According to HSE06 on r2SCAN geometries, an O atom (bonded to 2 Ga and 1 Zn at 1.81 to 1.98 Å) in amorphous InGaZnO4 of low density (4.75 g/cm³) (defect-free, quenched sample 5) (remark: such values missed their lab check; a learned potential made the glass) has a ¹⁷O quadrupole coupling constant (C_Q) of 5.43 MHz.